First-principles data

Calculations on BeMgGe₂N₄ (Ama2) with r²SCAN yield a harmonic mean of the directional hole effective masses of 0.912 m_0.

With optB86b-vdW, we obtain for ZnGa₄As₄S (R3m) a harmonic mean of the directional hole effective masses of 0.089 m_0.

With PBEsol, we obtain for La₃LuAl₄O₁₂ (Im3̄m) (remark: doubtful) a harmonic mean of the directional hole effective masses of 0.847 m_0.

Calculations on RbK₂OCl (P4/mbm) with r²SCAN yield a harmonic mean of the directional hole effective masses of 1.244 m_0, a Hill shear modulus of 11.65 GPa, a Hill Young's modulus EH of 29.58 GPa, a C11 of 32.67 GPa, a C12 of 14.89 GPa and a C13 of 12.21 GPa.

With vdW-DF2, we obtain for Pb₂GeBr₆ (P3̄1m) a harmonic mean of the directional hole effective masses of 0.933 m_0, a Hill shear modulus of 6.88 GPa, a Hill Young's modulus EH of 17.95 GPa, a C11 of 32.53 GPa, a C12 of 11.19 GPa and a C13 of 10.01 GPa.

Calculations on Ca2CdO3 (Immm) with r²SCAN (remark: doubtful) yield a harmonic mean of the directional hole effective masses of 1.165 m_0.

With r²SCAN+D3(BJ), we obtain for Zr₂O₂TeS (Imma) a harmonic mean of the directional hole effective masses of 0.511 m_0.

Calculations on ZrHf₂Se₃S₃ (Cm) with HSE06+D3(BJ) yield a harmonic mean of the directional hole effective masses of 0.639 m_0.

Calculations on InGa2P3 (C2/m) with r²SCAN yield a harmonic mean of the directional hole effective masses of 0.231 m_0.

With HSE06, we obtain for MgHg₃S₄ (P4̄3m) a harmonic mean of the directional hole effective masses of 0.332 m_0.

Calculations on NaIBr₂ (P6₃/mmc) with r²SCAN yield a harmonic mean of the directional hole effective masses of 1.454 m_0.

With r²SCAN, we obtain for AgAu3Al4S2Te6 (P1) a harmonic mean of the directional hole effective masses of 0.386 m_0.

Calculations on BiAs₂SbSe₂Te₄ (Pm) with rev-vdW-DF2 (remark: doubtful: the gap is so narrow that the bands may be inverted) yield a harmonic mean of the directional hole effective masses of 0.227 m_0.

Calculations on In₂Ga₂Se₃Te (Pm) with r²SCAN+D3(BJ) yield a harmonic mean of the directional hole effective masses of 0.228 m_0.

Calculations on Ga₂Al₂B₂As₅P (C2) with r²SCAN yield a harmonic mean of the directional hole effective masses of 0.220 m_0 and a ΔH_mix relative to GaAlBP₃ (Imm2) and GaAlBAs₃ (Imm2) of 8.232 meV atom⁻¹.

Calculations on CaMg5As4 (P-3m1) with SG4 yield a harmonic mean of the directional hole effective masses of 0.192 m_0.

Calculations on a 2D sheet of Mg₂VI₆ (P3̄1m) (2-layer slab) with rVV10 (remark: doubtful) yield a harmonic mean of the directional hole effective masses of 2.392 m_0.

Calculations on Sr₁₂Si₃GeO₄ (Pm) with PBEsol (remark: doubtful: the gap is so narrow that the bands may be inverted) yield a harmonic mean of the directional hole effective masses of 0.144 m_0.

Calculations on a 2D sheet of TeSe₂ (R3̄m) (1-layer-thick film) with rVV10 yield a harmonic mean of the directional hole effective masses of 0.668 m_0.

With PBEsol, we obtain for MgZnSe₂ (Pm) a harmonic mean of the directional hole effective masses of 0.366 m_0.

Calculations on SrBe₂PAs (I4mm) with PBEsol yield a harmonic mean of the directional hole effective masses of 0.171 m_0, a Hill shear modulus of 37.26 GPa, a Hill Young's modulus EH of 95.07 GPa, a C11 of 172.8 GPa and a C12 of 11.85 GPa.

With TM, we obtain for Rb₂TlBr₃ (Immm) (remark: doubtful) a harmonic mean of the directional hole effective masses of 1.208 m_0.

Calculations on LiCuAg₂Cl₄ (I4̄2m) with WC yield a harmonic mean of the directional hole effective masses of 0.440 m_0.

Calculations on a 2D sheet of As₂OS₂ (P1) (2-layer slab) with r²SCAN+D3(BJ) yield a harmonic mean of the directional hole effective masses of 1.857 m_0.

With r²SCAN, we obtain for RbTl₃La₂In₂O₈ (C2/m) a harmonic mean of the directional hole effective masses of 1.150 m_0.

With MS-PBEl, we obtain for Ga₄Si₂TeSe (I4̄) a harmonic mean of the directional hole effective masses of 0.169 m_0 and a ΔH_mix relative to Ga₂SiTe (I4̄2d) and Ga₂SiSe (I4̄2d) of 8.313 meV atom⁻¹.

With r²SCAN+rVV10, we obtain for a 2D sheet of TlAsS₂ (P1̄) (2-layer slab) a harmonic mean of the directional hole effective masses of 0.902 m_0.

With r²SCAN, we obtain for WZ AlAs a harmonic mean of the directional hole effective masses of 0.338 m_0, a Hill shear modulus of 43.74 GPa, a Hill Young's modulus EH of 110.1 GPa, a C11 of 140.2 GPa, a C12 of 50.97 GPa and a C13 of 34.84 GPa. Measurements on AlAs (F-43m) find a shear modulus of 42.4 GPa and a Young's modulus of 116 GPa.

Calculations on In2SSe2 (C2/m) with LDA yield a harmonic mean of the directional hole effective masses of 0.722 m_0.

With r²SCAN, we obtain for Cs4LiAg3Ti2Te8 (C2) a harmonic mean of the directional hole effective masses of 0.813 m_0.

Calculations on K2ThAu2Te4 (C2/m) with r²SCAN yield a harmonic mean of the directional hole effective masses of 0.497 m_0.

Calculations on Cu2LaSbO2SSe (Imm2) with PBEsol yield a harmonic mean of the directional hole effective masses of 1.003 m_0 and a ΔH_mix relative to Cu₂Sb₂O₂SSe (P4mm) and Cu₂La₂O₂SSe (P4mm) of -33.00 meV atom⁻¹.